[rev-vdW-DF2//r²SCAN+rVV10] OH-covered a-InGaZnO4 with 6.9 OH nm⁻², reaction O-H* + O-ZnEt* → (O)2Zn* + C2H6 (later ligand exchange; following O-H* + ZnEt2 → O-ZnEt* + C2H6; the grafted Zn is bonded to two O of the surface), surface supercell of 1.16 nm² (remark: not checked against measurements; one patch of a glass that a learned potential made): best-site reaction energy, products separated = 0.62 eV
[r²SCAN on HSE06 geometries] HfSiO4 (I41/amd), P on Si's site next to Si on Hf's site, charge 0, spin 1/2, about C1 symmetry, nucleus: O with 2 Si at 1.66 to 1.77 Å and 1 Hf at 2.29 Å, 1.77 Å from the atom with the most spin: ¹⁷O quadrupole coupling constant = -4.88 MHz, integrated spin magnetization in the atom's Voronoi volume = 0.052 electrons